monoclinic BiSbTe₃ (P2/m), Nb_Bi defect, ordered phase of the alloy by HSE → minimum Nb–Te interatomic distance in charge state +2 2.77 Å, off-center displacement of Nb (charge state +2) 0.23 Å, minimum Nb–Te interatomic distance in charge state +1 2.80 Å, off-center displacement of Nb (charge state +1) 0.22 Å, minimum Nb–Te interatomic distance in charge state 0 2.85 Å, off-center displacement of Nb (charge state 0) 0.20 Å